formula, space group, method, result
EuAuSb, No. 194, r2SCAN+rVV10, quadrupole coupling size (Sb) 316 MHz; highest NQR line (Sb) 94.8 MHz
Mg2NiIr3Sn4, P-4m2, r²SCAN, quadrupole coupling size (Ni) 2.77 MHz; highest NQR line (Ni) 1.38 MHz
KCrMo2O8, P-3m1, r2SCAN+U, quadrupole coupling size (Cr) 1.18 MHz; highest NQR line (Cr) 0.594 MHz; field gradient Vzz (Mo) 1.41 ×10²¹ V/m²; field gradient's asymmetry (Mo) 0.03; quadrupole coupling size (Mo) 0.751 MHz; highest NQR line (Mo) 0.225 MHz
SrPdSn, No. 14, r²SCAN, quadrupole coupling size (Pd) 184 MHz; highest NQR line (Pd) 53.3 MHz; field gradient Vzz (Sn) -14.1 ×10²¹ V/m²; field gradient's asymmetry (Sn) 0.96
Pd₂PtBi, No. 123, r²SCAN, quadrupole coupling size (Bi) 30.8 MHz; highest NQR line (Bi) 5.14 MHz
K2LiSrCl5, Cmc21, r2SCAN+rVV10, quadrupole coupling size (Sr) 13.2 MHz; highest NQR line (Sr) 2.10 MHz
C11H12ClN3O, P-1, r2SCAN+rVV10, quadrupole coupling size (Cl) 4.18 MHz; highest NQR line (Cl) 2.31 MHz
SrZnV₂O₇, No. 14, r²SCAN, quadrupole coupling size (Zn) 10.0 MHz; highest NQR line (Zn) 2.76 MHz